Calculated properties

## non-crystalline InGaZnO₄, O atom (bonded to 3 In and 1 Ga; 3.99 Å from the defect) at interstitial H (charge -1; as a hydroxyl; nearest metals Ga at 2.4 Å, In at 2.5 Å, In at 2.7 Å, In at 2.9 Å and In at 3.1 Å)
r2SCAN meta-GGA results
remark: not checked against measurements; a learned potential made the glass; metals trap two of the electrons, and in HSE06 such forms are almost never as stable as charge +1; includes a lasting rearrangement of the glass; without the cell's charged background, about 0.2 eV higher per unit of positive charge; with the core hole its sign may differ
initial-state O 1s binding energy relative to the average for oxygen in the defect-free film: 0.68 eV
initial-state chemical shift of the O 1s XPS binding energy from the same atom's defect-free value: -0.01 eV